r2SCAN predicts that an O atom (bonded to 2 Ga and 1 Zn; 2.70 Å from the defect) at interstitial H (charge -1; as H on metal; nearest metals Ga at 1.6 Å, Zn at 2.0 Å, Zn at 2.4 Å, Ga at 3.1 Å and Zn at 3.1 Å) in melt-quenched amorphous InGaZnO<sub>4</sub> (quench rate 3 K/ps) (remark: such values missed their lab check; a learned potential made the glass; usually not the lowest form at this charge) has an electric quadrupole coupling constant C_Q of the O-17 nucleus of 4.82 MHz and an electric-field-gradient (EFG) asymmetry η of 0.52.

r2SCAN gives an O atom (bonded to 3 In and 1 Zn; 3.67 Å from the defect) at interstitial H (charge +1; as a hydroxyl; nearest metals Zn at 2.5 Å, Ga at 2.5 Å, In at 2.6 Å, Ga at 2.7 Å and In at 2.8 Å) in amorphous multicomponent oxide with In, Ga and Zn cations in a mole ratio of 2:1:1 (remark: such values missed their lab check; a learned potential made the glass) an electric quadrupole coupling constant C_Q of the O-17 nucleus of -1.77 MHz and an electric-field-gradient (EFG) asymmetry η of 0.52.

LAK on r2SCAN geometries gives an O atom (bonded to 2 Ga and 2 Zn; 3.79 Å from the defect) at interstitial H (charge +1; as a hydroxyl; nearest metals Zn at 2.3 Å, Ga at 2.4 Å, Ga at 2.7 Å, Zn at 2.8 Å and Zn at 3.2 Å) in amorphous multicomponent oxide with In, Ga and Zn cations in a mole ratio of 1:1:4 (remark: such values missed their lab check; a learned potential made the glass; includes a lasting rearrangement of the glass) an electric quadrupole coupling constant C_Q of the O-17 nucleus of 3.40 MHz.

r2SCAN gives an O atom (bonded to 3 Ga; 3.72 Å from the defect) at interstitial H (charge -1; as a hydroxyl; nearest metals Ga at 2.6 Å, Ga at 2.6 Å, Ga at 2.8 Å, Ga at 2.9 Å and Ga at 3.1 Å) in amorphous Ga<sub>2</sub>O<sub>3</sub> (remark: such values missed their lab check; a learned potential made the glass; metals trap two of the electrons, and in HSE06 such forms are almost never as stable as charge +1; includes a lasting rearrangement of the glass) an electric quadrupole coupling constant C_Q of the O-17 nucleus of 6.23 MHz and an electric-field-gradient (EFG) asymmetry η of 0.52.

r2SCAN predicts that an O atom (bonded to 3 In; 3.08 Å from the defect) at an O vacancy holding one H (charge -1; as H on metal; the missing O was bonded to 1 In and 2 Ga; nearest metals Ga at 1.7 Å, Ga at 1.9 Å, In at 2.0 Å, In at 3.2 Å and Ga at 3.2 Å) in amorphous indium-gallium oxide (3:1 In:Ga) (remark: such values missed their lab check; a learned potential made the glass; it may ionize in a larger cell; metals trap two of the electrons, and in HSE06 such forms are almost never as stable as charge +1) has an electric quadrupole coupling constant C_Q of the O-17 nucleus of 5.31 MHz and an electric-field-gradient (EFG) asymmetry η of 0.33.

LAK on r2SCAN geometries predicts that an O atom (neighbours Zn at 1.88 Å (which has 4 O), Zn at 1.91 Å (4 O), In at 2.07 Å (5 O); 3.73 Å from the defect) at an O vacancy (charge 0; the missing O was bonded to 3 In; nearest metals In at 2.0 Å, Zn at 2.2 Å, In at 2.4 Å, In at 2.5 Å and In at 2.9 Å) in amorphous multicomponent oxide with In, Ga and Zn cations in a mole ratio of 5:1:3 (remark: such values missed their lab check; a learned potential made the glass; the structure isn't a minimum in HSE06; it may ionize in a larger cell) has an electric quadrupole coupling constant C_Q of the O-17 nucleus of 4.00 MHz and an electric-field-gradient (EFG) asymmetry η of 0.73.

HSE06 on r2SCAN geometries predicts that an O atom (neighbours Ga at 1.90 Å (which has 5 O), Ga at 2.01 Å (5 O), In at 2.17 Å (6 O), Ga at 2.19 Å (5 O); 2.4 Å from the defect) at an O vacancy (charge +2; the missing O was bonded to 1 In and 2 Ga; nearest metals In at 2.1 Å, Ga at 2.3 Å, Ga at 2.5 Å, Ga at 2.6 Å and Ga at 3.5 Å) in amorphous multicomponent oxide with In, Ga and Zn cations in a mole ratio of 2:3:1 (remark: such values missed their lab check; a learned potential made the glass) has an electric quadrupole coupling constant C_Q of the O-17 nucleus of 4.38 MHz and an electric-field-gradient (EFG) asymmetry η of 0.22.

LAK on r2SCAN geometries gives an O atom (bonded to 2 In and 2 Zn; 3.01 Å from the defect) at an O vacancy (charge +2; the missing O was bonded to 2 In, 1 Ga and 1 Zn; nearest metals Zn at 1.8 Å, Ga at 2.5 Å, In at 2.6 Å, In at 2.7 Å and Zn at 3.5 Å) in amorphous multicomponent oxide with In, Ga and Zn cations in a mole ratio of 4:2:3 (remark: such values missed their lab check; a learned potential made the glass; the structure isn't a minimum in HSE06) an electric quadrupole coupling constant C_Q of the O-17 nucleus of 2.33 MHz.

LAK on r2SCAN geometries predicts that an O atom (bonded to 3 In; 3.07 Å from the defect) at an O vacancy (charge 0; the missing O was bonded to 2 In and 1 Ga; nearest metals Ga at 1.8 Å, In at 2.1 Å, In at 2.6 Å, In at 3.1 Å and In at 3.2 Å) in amorphous multicomponent oxide with In, Ga and Zn cations in a mole ratio of 10:1:1 (remark: such values missed their lab check; a learned potential made the glass; it may ionize in a larger cell) has an electric quadrupole coupling constant C_Q of the O-17 nucleus of 6.15 MHz.

LAK on r2SCAN geometries predicts that an O atom (bonded to 1 In and 2 Zn; 3.61 Å from the defect) at interstitial H (charge -1; as a hydroxyl; nearest metals In at 2.5 Å, Zn at 2.5 Å, In at 2.9 Å, Zn at 3.0 Å and In at 3.2 Å) in amorphous multicomponent oxide with In, Ga and Zn cations in a mole ratio of 2:2:1 (remark: such values missed their lab check; a learned potential made the glass; metals trap two of the electrons, and in HSE06 such forms are almost never as stable as charge +1; includes a lasting rearrangement of the glass) has an electric quadrupole coupling constant C_Q of the O-17 nucleus of 3.37 MHz.

r2SCAN gives an O atom (bonded to 1 In and 2 Ga; 3.32 Å from the defect) (the higher in coupling of 2 such) at an O vacancy (charge +2; the missing O was bonded to 2 In and 1 Ga; nearest metals In at 2.1 Å, In at 2.7 Å, Ga at 3.0 Å, Ga at 3.1 Å and Ga at 3.2 Å) in amorphous indium-gallium oxide (1:1 In:Ga) (remark: such values missed their lab check; a learned potential made the glass; includes a lasting rearrangement of the glass) an electric quadrupole coupling constant C_Q of the O-17 nucleus of 5.53 MHz and an electric-field-gradient (EFG) asymmetry η of 0.57.

LAK on r2SCAN geometries gives an O atom (bonded to 2 Ga and 1 Zn; to 1 Ga and 3 Zn without the defect; 1.63 Å from the defect) at an O vacancy (charge +2; the missing O was bonded to 1 In, 1 Ga and 1 Zn; nearest metals Zn at 1.7 Å, Ga at 2.0 Å, In at 2.3 Å, Ga at 2.6 Å and Ga at 2.8 Å) in amorphous In-Ga-Zn oxide (In:Ga:Zn = 1:3:2) (remark: such values missed their lab check; a learned potential made the glass) an electric quadrupole coupling constant C_Q of the O-17 nucleus of 3.22 MHz.

r2SCAN with semicore states predicts that an O atom (bonded to 2 Ga and 1 Zn at 1.88 to 2.07 Å) in amorphous multicomponent oxide with In, Ga and Zn cations in a mole ratio of 3:1:2 (pristine structure from quench run 4) (remark: such values missed their lab check; a learned potential made the glass) has an electric quadrupole coupling constant C_Q of the O-17 nucleus of 4.10 MHz.

r2SCAN gives an O atom (bonded to 4 In; 3.12 Å from the defect) at interstitial H (charge -1; as a hydroxyl; nearest metals In at 2.6 Å, In at 2.7 Å, In at 2.8 Å, In at 2.9 Å and In at 2.9 Å) in amorphous In<sub>2</sub>O<sub>3</sub> (remark: such values missed their lab check; a learned potential made the glass; it may ionize in a larger cell; metals trap two of the electrons, and in HSE06 such forms are almost never as stable as charge +1; includes a lasting rearrangement of the glass) an electric quadrupole coupling constant C_Q of the O-17 nucleus of 2.25 MHz and an electric-field-gradient (EFG) asymmetry η of 0.43.

HSE06 on r2SCAN geometries gives an O atom (bonded to 1 In and 3 Zn at 1.98 to 2.27 Å) in amorphous indium-zinc oxide (1:3 In:Zn) (pristine structure from quench run 4) (remark: such values missed their lab check; a learned potential made the glass) an electric quadrupole coupling constant C_Q of the O-17 nucleus of 2.09 MHz.

HSE06 on r2SCAN geometries predicts that an O atom (bonded to 1 In and 2 Zn at 1.94 to 2.05 Å) in amorphous indium-zinc oxide (2:1 In:Zn) (pristine structure from quench run 2) (remark: such values missed their lab check; a learned potential made the glass) has an electric quadrupole coupling constant C_Q of the O-17 nucleus of -5.22 MHz.